{"formula": "Mg₈Sc₈Sn₈PN₂₃", "sg": "P1", "xc": "DFT (PBEsol)", "calculated maximum gap around the Fermi energy [eV]": 1.806, "calculated energy gap between occupied and unoccupied states [eV]": 1.806}
{"formula": "Sc2Fe3Si", "sg": "P63/mmc", "case": "(10-10) surface, 12.7 Å film", "xc": "hybrid DFT (HSE06)", "magnetization M [Bohr magnetons per atom]": 1.0}
{"formula": "tetragonal Heusler FeRh₂Sn", "xc": "SevenNet-0 (machine-learned potential)", "atomic volume [Å3/atom]": 15}
{"formula": "Ga3AlSb4", "sg": "Amm2", "xc": "hybrid DFT (HSE06)", "calculated bandgap [eV]": 0.8}
{"formula": "Ag₂HgSiS₃Se", "sg": "Cm", "xc": "hybrid DFT (HSE06)", "atomic volume [Å3/atom]": 23}
{"formula": "lithium iron nitride (LiFeN)", "sg": "Pmn2₁", "xc": "MACE-MPA-0 (machine-learned potential)", "atomic volume [Å3/atom]": 10}
{"formula": "V2FeGa", "sg": "Ama2", "xc": "DFT (r2SCAN)", "unit cell dimension a [Å]": 4.574, "lattice constant b [Å]": 6.602, "cell length c [Å]": 6.540}
{"formula": "intermetallic TaNb₅", "sg": "F4̄3m", "xc": "optB88-vdW", "E_f [eV/atom]": 0.2}
{"formula": "lanthanum nickel rhodium germanide (La₂Ni₃RhGe₄)", "sg": "C222", "xc": "DFT (r2SCAN)", "unit cell dimension a [Å]": 5.911, "lattice constant b [Å]": 5.958, "cell length c [Å]": 9.882}
{"formula": "scandium tin nitride (Sc₂SnN)", "sg": "P6₃/mmc", "xc": "DFT (PBEsol)", "electronic DOS in a window of about ±0.2 eV centered on the Fermi energy [states/eV per atom]": 0.306, "Voigt–Reuss–Hill shear modulus [GPa]": 80.29, "Young's modulus (Voigt–Reuss–Hill average) [GPa]": 196.1, "c11 [GPa]": 231.0, "c12 [GPa]": 68.75, "c13 [GPa]": 56.53}
{"formula": "α-silver gallium oxide", "case": "point defect B_Ga, 1 in 7", "xc": "DFT (r2SCAN)", "remark": "doubtful: the result may have an error that comes from the set-up or the analysis", "mean distance between the dopant and its 6 nearest neighbours [Å]": 1.980}
{"formula": "intermetallic Hf₈Co₄CuRh₃", "sg": "I4/mmm", "xc": "PET-OMat-S (machine-learned potential)", "E_f [eV/atom]": -0.5}
{"formula": "intermetallic Y₃Rh₂", "sg": "R3̄", "case": "point defect Hᵢ (q = 0), 30-atom cell, from the pure elements", "xc": "DFT (r2SCAN)", "formation energy E_f [eV]": -0.9}
{"formula": "Nb6Mo", "sg": "C2/m", "case": "(100) surface, 15.3 Å film", "xc": "DFT (LDA)", "vacuum work function [eV]": 3.7}
{"formula": "Zr₄InGeN₂", "sg": "P6̄m2", "case": "point defect Nᵢ (q = 0), 32-atom cell, from the pure elements", "xc": "vdW-DF-cx", "remark": "doubtful: it includes the strain energy of another functional's geometry", "formation energy E_f [eV]": -0.3}
{"formula": "intermetallic MoIr", "case": "slab cut parallel to the (110) plane, about 10 Å thick ({100} on the underlying cubic axes), with Co for the outermost Ir", "xc": "HSEsol", "remark": "doubtful", "magnetization M [Bohr magnetons per atom]": 0.3}
{"formula": "yttrium zirconium nitride (YZr₃N₄)", "sg": "Pm3̄m", "case": "point defect Sc_Zr, 1 in 12", "xc": "DFT (r2SCAN)", "electronic DOS in a window of about ±0.4 eV centered on the Fermi energy [states/eV per atom]": 0.274}
{"formula": "MgGdAg", "sg": "P31m", "case": "Y substituting for Gd, 1 in 9", "xc": "DFT (PBEsol)", "remark": "not the ground state", "electronic DOS in a window of about ±0.4 eV centered on the Fermi energy [states/eV per atom]": 1.496, "electron spin polarization in an energy window around EF [%]": -40.53, "net spin magnetisation per cell [μ_B]": 58.55, "highest spin magnetic moment among all atomic sites [μ_B]": 7.071}
{"formula": "platinum nickel phosphide (Pt₆Ni₅P)", "sg": "Immm", "xc": "DFT (PBEsol)", "calculated bandgap [eV]": 0.0}
{"formula": "Cd4ZnTe5", "sg": "I-4m2", "case": "neutral Cd vacancy (site 2 of 2), 30-atom cell", "xc": "SOGGA11", "remark": "doubtful: the moment doesn't fit the electron count, so bands are partly filled on this k-mesh", "net spin magnetisation per cell [μ_B]": 0.835, "highest spin magnetic moment among all atomic sites [μ_B]": 0.072}
{"formula": "AgBrCl", "sg": "Cm", "case": "nanosheet, 1 layer", "xc": "DFT (r2SCAN)", "electronic DOS in a window of about ±0.2 eV centered on the Fermi energy [states/eV per atom]": 0.991}
{"formula": "potassium silver carbonate (KAgCO₃)", "sg": "Ibca", "case": "point defect Si_C, 1 in 4", "xc": "DFT (PBEsol)", "substitution energy [eV]": -1.8}
{"formula": "InGa4BP6", "sg": "Cm", "xc": "LAK", "remark": "doubtful: it includes the strain energy of another functional's geometry", "E_f [eV/atom]": -0.4}
{"formula": "YB₂C", "sg": "Pbam", "case": "(010)-oriented surface, 10.2 Å film", "xc": "DFT (r2SCAN)", "vacuum work function [eV]": 3.2}
{"formula": "cadmium mercury selenide (CdHg₂Se₃)", "sg": "Cc", "case": "(010)-oriented surface, 6.5 Å film", "xc": "r²SCAN+SOC", "remark": "doubtful: it includes the strain energy of another functional's geometry", "surface energy per unit area [J m⁻²]": 0.3}
{"formula": "Fe4CoSi", "sg": "P4/mmm", "case": "(101) surface, 10.6 Å film", "xc": "N12", "vacuum work function [eV]": 3.7}
{"formula": "intermetallic KAu₃Sn₃", "sg": "Pmmn", "case": "(001)-oriented surface, 9.3 Å film", "xc": "DFT (PBEsol)", "calculated bandgap [eV]": 0.0}
{"formula": "francium potassium fluoride (FrK₂F₃)", "sg": "P3̄m1", "xc": "hybrid DFT (HSE06)", "unit cell dimension a [Å]": 3.994, "cell length c [Å]": 9.843}
{"formula": "intermetallic CaPb₃", "sg": "Pm3̄m", "case": "point defect Ca_Pb (q = 0), 32-atom cell, Ca-rich", "xc": "DFT (r2SCAN)", "formation energy E_f [eV]": -1.0}
{"formula": "intermetallic Hf₃CoGa₃", "sg": "C2/m", "xc": "r²SCAN+rVV10", "E_f [eV/atom]": -0.5}
{"formula": "ordered In₀.₂₅Al₀.₇₅As₀.₇₅Sb₀.₂₅", "sg": "Cm", "case": "(010)-oriented surface, 6.3 Å film", "xc": "HISS", "calculated minimum direct band gap [eV]": 1.141}
{"formula": "calcium palladium antimonide (Ca₂Pd₆Sb₃)", "sg": "P6̄2m", "case": "(101̄0)-oriented surface, 13.2 Å film", "xc": "hybrid DFT (HSE06)", "electronic DOS in a window of about ±0.2 eV centered on the Fermi energy [states/eV per atom]": 0.293}